r2SCAN run on La2Pd2ZnSn (Pmc21) finished: average distance d_avg from Sn to the 4 nearest atoms = 2.800 angstrom
MACE-MPA-0+D3(BJ) (machine-learned potential) run on HfPt3S8 (C2/m, No. 12), 2D sheet, 2 layers thick finished: cleavage energy = 0.56 J m⁻²
HSE06 run on zinc telluride (P6422, No. 181), substitutional Sn on the Zn site, substitution level 1/12 (remark: doubtful: the cells may differ in a second way, such as a distortion that only some of them made, so their differences needn't come from the stated change) finished: mean dopant–neighbour distance over the 4 closest atoms = 3.034 angstrom
HSE03 run on Mg6RhBi2 (P-62m, No. 189), (10-10) surface plane, 21.1 Å thick finished: average DOS within approximately ±0.2 eV of the Fermi level = 0.197 states/eV per atom
r2SCAN run on LaZnAsN (R3m, No. 160), (11-20) surface plane, 5.9 Å thick finished: WF = 3.94 eV
r2SCAN run on Ca2Pt3AlSi4 (C222) finished: unit-cell edge length a = 5.796 angstrom, b = 5.822 angstrom, unit-cell edge length c = 10.36 angstrom
HSE06 run on MnRhTe (F-43m, No. 216), (110) surface plane, 4.3 Å thick finished: average DOS within approximately ±0.2 eV of the Fermi level = 0.396 states/eV per atom, spin polarization near EF = 75.49 %, maximum site-projected spin moment = 4.274 μB
r2SCAN+SOC run on V3Mo2 (R-3m, No. 166), neutral vanadium antisite on the Mo site, in the molybdenum-rich limit, using a cell of 35 atoms (remark: doubtful: it includes the strain energy of another functional's geometry) finished: formation energy = 0.52 eV
HSE06 run on Y4SnSbSe2 (P2/m, No. 10) finished: bulk modulus = 66 GPa
r2SCAN run on CaAuP (P63/mmc, No. 194), (11-20) surface plane, 6.3 Å thick finished: calculated minimum direct band gap = 0.301 eV
HSE12s run on TiNb5Ge2 (Amm2, No. 38) finished: mean atomic volume = 16.7 Å³ per atom
MS1 run on stannite-type Cu2ZnGeTe4, substitutional Hg on the Cu site, substitution level 1/8 (remark: doubtful: it includes the strain energy of another functional's geometry) finished: substitutional energy = 0.32 eV
PET-OMat-S (machine-learned potential) run on Nb2IrSi2 (P4/mbm, No. 127) finished: heat of formation = -0.68 eV/atom
HSE06 run on HgTl (Pm-3m), (110) surface, 10.6 Å film (remark: doubtful) finished: average DOS within approximately ±0.2 eV of the Fermi level = 0.429 states/eV per atom
HSE06 run on K3RbCl8F4 (I4/mmm, No. 139) finished: calculated energy gap = 4.16 eV
LDA run on Hf5Ti3Zn2 (Amm2) finished: average DOS within approximately ±0.4 eV of the Fermi level = 1.194 states/eV per atom
HSE06 run on CaLaPtSi (Pm, No. 6) finished: mean atomic volume = 25.2 Å³ per atom
r2SCAN run on NbVO5 (Pnma, No. 62), substitutional Ga on the vanadium site, substitution level 1/4 finished: unit-cell edge length a = 12.01 angstrom, b = 5.586 angstrom, unit-cell edge length c = 7.003 angstrom, mean dopant–neighbour distance over the 4 closest atoms = 1.810 angstrom, change in cell volume per atom = 1.748 %
PET-MAD-S 1.6 (machine-learned potential) run on C40 niobium digermanide, (0001) surface plane, 9.0 Å thick finished: surface energy per unit area = 1.79 J m⁻²
optPBE-vdW run on Ta5Si3 (Fmmm), Au substituting for Ta (site 1 of 3), 1 in 20 (remark: doubtful: it includes the strain energy of another functional's geometry) finished: substitutional energy = 2.30 eV
r2SCAN+rVV10 run on Pt4SSe3Te4 (Pm), neutral Pt-on-Te antisite (site 3 of 4), 24-atom cell finished: average DOS within approximately ±0.4 eV of the Fermi level = 0.266 states/eV per atom
r2SCAN run on silicon monotelluride (P-3m1, No. 164), 2D sheet, 2 layers thick finished: WF = 3.83 eV
HSE12 run on Zr5TiZn6 (Cmmm), (010) surface, 13.8 Å film finished: average DOS within approximately ±0.2 eV of the Fermi level = 0.303 states/eV per atom
r2SCAN run on SrPd2GaSi (P4/nmm, No. 129), (100) surface plane, 8.6 Å thick finished: surface energy per unit area = 1.00 J m⁻²
LDA run on InAl3Sb4 (R3m, No. 160), (11-20) surface plane, 8.8 Å thick (remark: doubtful: it includes the strain energy of another functional's geometry) finished: surface energy per unit area = 0.66 J m⁻²
PBEsol run on Zr2WPdSi4 (Pm, No. 6) finished: average DOS within approximately ±0.4 eV of the Fermi level = 0.393 states/eV per atom
PBEsol+DMFT run on Na6CrFeSi2C2O14 (Pm, No. 6) (remark: not the ground state) finished: maximum long-time d-shell magnetic moment in the paramagnetic phase = 4.753 μB, largest instantaneous d-shell moment m_inst = 4.776 μB
LDA run on CaTl2Br4 (C2/m, No. 12), (100) surface plane, 12.2 Å thick (remark: doubtful: it includes the strain energy of another functional's geometry) finished: surface energy per unit area = 0.11 J m⁻²
PBEsol run on PdAg3, thin (100)-oriented layer, ~12 Å thick ({0001} of the parent hexagonal lattice), outermost Ag replaced by Li finished: avg. NN distance rNN = 2.686 angstrom, thickness between the outermost atoms = 9.007 angstrom, nearest-neighbour distance from a substitution site to the rest of the slab = 2.640 angstrom
MACE-MPA-0 (machine-learned potential) run on CuMnBiSe3 (P21/m, No. 11), (010) surface plane, 7.9 Å thick (remark: not the ground state) finished: surface energy per unit area = 0.13 J m⁻²
r2SCAN+SOC run on δ1-molybdenum mononitride, substitutional Sc on the Mo site, 12.5% Sc doping finished: average DOS within approximately ±0.4 eV of the Fermi level = 0.435 states/eV per atom
PBEsol run on SrCaPtAu (F-43m) finished: average DOS within approximately ±0.2 eV of the Fermi level = 0.464 states/eV per atom, mean carrier speed at the Fermi energy = 6.924 10⁵ m/s, Voigt–Reuss–Hill shear modulus = 23.13 GPa, Young's modulus (Voigt–Reuss–Hill average) = 61.53 GPa, single-crystal elastic constant C11 = 90.43 GPa, single-crystal elastic constant C12 = 45.33 GPa